Simulation summary

MgO (Fm$\bar{3}$m, cubic), fluorine-on-oxygen substitution complexed with a hydrogen interstitial defect, charge +1, spin 1/2, about C3v symmetry, nucleus: Mg with 6 O at 2.08 to 2.12 Å, 3.59 Å from the atom with the most spin, mean of 6 alike / r²SCAN on HSE06 geometries (remark: this charge is never the stable one) / ²⁵Mg quadrupolar coupling constant C$_{Q}$: 0.64 MHz / net spin within the atom's Voronoi cell: 0.003 electrons